First-principles data

We ran r2SCAN+rVV10 on rev-vdW-DF2 geometries on an ordered monolayer of the phosphonic acid C10H6F17O3P (R-PO(OH)2 → RPO3* + H2, R = 1H,1H,2H,2H-perfluorodecyl) on pristine Ru(0001) (surface density 2.27 molecules per nm², 1 in each cell) (remark: this kind of calculation missed its lab check; such changes were mostly too negative) and found that its work function change upon coating is 0.29 eV.
We ran rev-vdW-DF2 on SF6 adsorbed on bare θ-TaN(0001), ending in Ta (coverage 1.12 per nm², intact) (remark: the same calculation in r2SCAN+rVV10 missed its lab check; the surface is metastable, as it has a lower form; at best metastable, as a reacted form is lower in r2SCAN+rVV10) and found that its binding energy to the surface (negative if bound) is -0.18 eV.